Simulation summary

Crystal & Theory & Forward activation barrier from the adsorbed reactant [eV] \\
\hline
the reaction CCHCHCC* → CCHCHC* + C* on Ir(100) & RPBE//rev-vdW-DF2 & 1.35 \\